Simulation summary

At the PBEsol level, Hf3V5Zn2 (space group Amm2) shows a mass per unit volume of 9.754 g/cm3, a nearest-neighbor distance averaged over all atoms of 2.602 Å, an a-axis length of 3.232 Å, a unit cell dimension b of 4.393 Å, a c lattice constant of 22.08 Å and an average V-site bond length (12 nearest neighbors) of 2.825 Å. At the r2SCAN level, Ru2Ge3 (space group C2/c) shows a mass per unit volume of 8.210 g/cm3, a nearest-neighbor distance averaged over all atoms of 2.406 Å, an a-axis length of 9.701 Å, a unit cell dimension b of 5.601 Å, a c lattice constant of 7.041 Å and a conventional unit-cell parameter β of 117.3 °. Measurements on Ru2Ge3 (orthorhombic, Pbcn) find a density of 9.23 g/cm³. According to PBEsol, ZrCrIr6 (space group P4/mmm, tetragonal) has a mass per unit volume of 18.70 g/cm3, a nearest-neighbor distance averaged over all atoms of 2.662 Å, an a-axis length of 5.485 Å, a c lattice constant of 3.826 Å and an average Zr-site bond length (12 nearest neighbors) of 2.775 Å. At the r2SCAN+rVV10 level, ZrV3Se8 (space group R-3m, rhombohedral) shows a mass per unit volume of 5.417 g/cm3, a nearest-neighbor distance averaged over all atoms of 2.532 Å, an a-axis length of 6.993 Å, a c lattice constant of 19.02 Å and an average V-site bond length (6 nearest neighbors) of 2.524 Å. According to HSE06, PbHgZn2Se4 (space group P3m1) has a mass per unit volume of 6.277 g/cm3, a nearest-neighbor distance averaged over all atoms of 2.597 Å, an a-axis length of 4.185 Å, a c lattice constant of 14.90 Å and an average Hg-site bond length (4 nearest neighbors) of 2.634 Å. According to PBEsol, Sr8Ir4Fe3Co (space group R3m, rhombohedral) has a mass per unit volume of 5.927 g/cm3, a nearest-neighbor distance averaged over all atoms of 2.756 Å, an a-axis length of 8.256 Å, a c lattice constant of 24.15 Å and an average Fe-site bond length (3 nearest neighbors) of 2.390 Å. At the HSE06+D3 level, C18H4F4N4O4 (space group P-1) shows a mass per unit volume of 1.802 g/cm3, a nearest-neighbor distance averaged over all atoms of 1.270 Å, an a-axis length of 4.232 Å, a unit cell dimension b of 6.091 Å, a c lattice constant of 15.19 Å and an average O-site bond length (2 nearest neighbors) of 1.368 Å. At the r2SCAN level, Ti2CrGa2 (space group P4/mbm, tetragonal) shows a mass per unit volume of 5.988 g/cm3, a nearest-neighbor distance averaged over all atoms of 2.560 Å, an a-axis length of 6.693 Å, a c lattice constant of 3.556 Å and an average Cr-site bond length (4 nearest neighbors) of 2.615 Å. According to r2SCAN+D3(BJ), SrSc2O4 (strontium scandate) (space group C2/m, monoclinic) has a mass per unit volume of 4.082 g/cm3, a nearest-neighbor distance averaged over all atoms of 2.059 Å, an a-axis length of 19.97 Å, a unit cell dimension b of 3.469 Å, a c lattice constant of 5.674 Å and a conventional unit-cell parameter β of 90.28 °. Experimentally, SrSc2O4 (Pnma) has a density of 4.59 g/cm³. According to r2SCAN, Ca2In (space group Cmc21) has a mass per unit volume of 3.259 g/cm3, a nearest-neighbor distance averaged over all atoms of 3.275 Å, an a-axis length of 3.973 Å, a unit cell dimension b of 11.14 Å, a c lattice constant of 8.976 Å and a shortest interatomic distance involving In of 3.268 Å. According to r2SCAN, Pb3ZrTiRuO9 (space group Amm2, orthorhombic) has a mass per unit volume of 8.454 g/cm3, a nearest-neighbor distance averaged over all atoms of 2.057 Å, an a-axis length of 4.023 Å, a unit cell dimension b of 5.687 Å, a c lattice constant of 17.27 Å and a mean first-shell distance ⟨R⟩ for the Pb site of 2.853 Å. At the r2SCAN level, LaAgGa (space group P6_3/mmc, hexagonal) shows a mass per unit volume of 7.243 g/cm3, a nearest-neighbor distance averaged over all atoms of 2.903 Å, an a-axis length of 4.675 Å, a c lattice constant of 7.668 Å and an average Ag-site bond length (3 nearest neighbors) of 2.699 Å. At the r2SCAN level, WNi4Pd2Zn (space group P-4m2, tetragonal) shows a mass per unit volume of 11.57 g/cm3, a nearest-neighbor distance averaged over all atoms of 2.576 Å, an a-axis length of 3.675 Å, a c lattice constant of 7.405 Å and an average W-site bond length (12 nearest neighbors) of 2.593 Å. According to r2SCAN, Ru (ruthenium metal) (space group R-3m, rhombohedral) has a mass per unit volume of 12.35 g/cm3, a nearest-neighbor distance averaged over all atoms of 2.629 Å, an a-axis length of 2.703 Å, a c lattice constant of 19.32 Å and an average Ru-site bond length (12 nearest neighbors) of 2.679 Å. In experiments on Ru (hcp, P63/mmc), the density is 12.1 g/cm³ (298 K). According to PBEsol, LaY2Co2B2C3 (space group I4/mmm, tetragonal) has a mass per unit volume of 6.217 g/cm3, a nearest-neighbor distance averaged over all atoms of 2.024 Å, an a-axis length of 3.540 Å, a c lattice constant of 20.99 Å and a mean first-shell distance ⟨R⟩ for the C site of 2.314 Å. According to rVV10, SnSSe (space group R3m, rhombohedral) has a mass per unit volume of 5.192 g/cm3, a nearest-neighbor distance averaged over all atoms of 2.771 Å, an a-axis length of 3.844 Å, a c lattice constant of 34.45 Å and an average Sn-site bond length (6 nearest neighbors) of 2.801 Å.